When Pd$_3$InAl$_2$ [P4/mmm] is calculated with r²SCAN, the aluminum 3p occupation number per atom is 2.1 and the band center ε_3p − E$_F$ of occupied Al states is -4.29 eV.
We ran r²SCAN on Ho7Co4InGe12 [P4/m] and found that its holmium 5d occupation number per atom is 2.2, its band center ε_5d − E$_F$ of occupied Ho states is -2.87 eV, its cobalt 3d occupation number per atom is 8.0, its band center ε_3d − E$_F$ of occupied Co states is -1.77 eV, its indium 5s occupation number per atom is 1.0 and its band center ε_5s − E$_F$ of occupied In states is -6.19 eV.
When La21Cr8Sn7C12 [R3m] is calculated with r²SCAN, the lanthanum 5d occupation number per atom is 2.0, the band center ε_5d − E$_F$ of occupied La states is -2.04 eV, the lanthanum 4f occupation number per atom is 0.1, the band center ε_4f − E$_F$ of occupied La states is -1.70 eV, the chromium 3d occupation number per atom is 4.9 and the band center ε_3d − E$_F$ of occupied Cr states is -2.50 eV.
When SnBiAs [C2/m] is calculated with r2SCAN+rVV10, the tin 5s occupation number per atom is 1.5, the band center ε_5s − E$_F$ of occupied Sn states is -6.86 eV, the tin 5p occupation number per atom is 2.3, the bismuth 6s occupation number per atom is 1.9, the band center ε_6s − E$_F$ of occupied Bi states is -10.56 eV and the bismuth 6p occupation number per atom is 2.9.